First-principles data

[RPBE] Zr5BN4 (I4/m): RPBE adsorption energy of CO = -1.303 eV
[RPBE] Co5Ga6 (Immm), (001) surface: H adsorption energy (RPBE) = -0.18 eV, RPBE adsorption energy of OH = 0.30 eV, RPBE adsorption energy difference ΔE_H − ΔE_OH = -0.49 eV
[HSE06] CdZn2Se3 (Cc): computed energy band gap = 2.07 eV
[r2SCAN+rVV10] Na2SrNb2O7 (I4/mmm): formation energy per atom = -2.89 eV atom⁻¹